First-principles data

Task: estimate the MACE-MPA-0 (machine-learned potential) result for tetragonal ZrCu2Sn2 in I4/mmm.
Answer: single-crystal elastic constant C11 78.35 GPa, single-crystal elastic constant C12 114.2 GPa, single-crystal elastic constant C13 89.35 GPa, single-crystal elastic constant C33 127.2 GPa and single-crystal elastic constant C44 9.71 GPa